Simulation summary

| compound | space group | system | functional | remark | result |
|---|---|---|---|---|---|
| α-Al2O3 | R-3c | Zr on Al's site next to Zr on Al's site, charge -1, spin 1/2, about Ci symmetry | r2SCAN on HSE06 geometries | - | spin population summed over all Al atoms 0.03 electrons; spin population summed over all O atoms 0.30 electrons; spin population summed over all Zr atoms 0.67 electrons |
| w-AlN | - | B–Si complex (B$_{Al}$–Si$_{Al}$), charge 0, spin 1/2, about C1 symmetry | DD-PBE0 on HSE06 geometries | - | spin population summed over all Al atoms 0.27 electrons; spin population summed over all B atoms 0.47 electrons; spin population summed over all N atoms 0.25 electrons; spin population summed over all Si atoms 0.00 electrons |
| wurtzite GaN | - | Al–F complex (Al$_{Ga}$–F$_{N}$), charge +1, spin 1/2, about Cs symmetry | PBEsol on HSE06 geometries | this charge is never the stable one | spin population summed over all Al atoms 0.01 electrons; spin population summed over all F atoms 0.12 electrons; spin population summed over all Ga atoms 0.49 electrons; spin population summed over all N atoms 0.38 electrons |